Calculated properties

Calculations on an In atom (neighbours O at 2.12, 2.13, 2.15, 2.16 and 2.20 Å; nearest metal Zn at 3.05 Å; 2.19 Å from the defect) at an O vacancy (charge +2; the missing O was bonded to 1 In, 1 Ga and 2 Zn; nearest metals In at 2.2 Å, Zn at 2.6 Å, Zn at 2.8 Å, Ga at 2.9 Å and Zn at 3.0 Å) in amorphous In-Ga-Zn oxide (In:Ga:Zn = 5:1:6) with r²SCAN (remark: such values missed their lab check, which had only other elements; a learned potential made the glass; the structure isn't a minimum in HSE06) yield a QCC C_Q for In-115 of 243 MHz and a quadrupolar asymmetry of 0.29. Calculations on the Σ27 (115)[1-10] symmetric tilt grain boundary in diamond-cubic C with r²SCAN (remark: from thin grains and few k-points, so it can be tenths of an eV off; a lower structure may exist) yield a topmost occupied level with respect to the bulk VBM of -0.40 eV and a lowest unoccupied level minus the bulk CBM of -0.21 eV. With a collision-limit estimate on PBE0-D3(BJ), we obtain for the gas-phase reaction Si(OMe)3(OAc) → Si(OMe)3 + OAc (remark: not checked against measurements) a common logarithm of an upper bound on the high-pressure-limit rate constant in s⁻¹ at 200 °C of -34.9, a common logarithm of an upper bound on the high-pressure-limit rate constant in s⁻¹ at 300 °C of -25.3 and a common logarithm of an upper bound on the high-pressure-limit rate constant in s⁻¹ at 400 °C of -18.6. With HSE06 on r2SCAN geometries, we obtain for a Zn atom (bonded to 5 O at 1.93 to 2.34 Å) in amorphous In-Zn-O with In:Zn = 1:5 (melt-quench model no. 2, without defects) (remark: such values missed their lab check; a learned potential made the glass) a ⁶⁷Zn NMR quadrupolar coupling parameter C_Q of -21.3 MHz.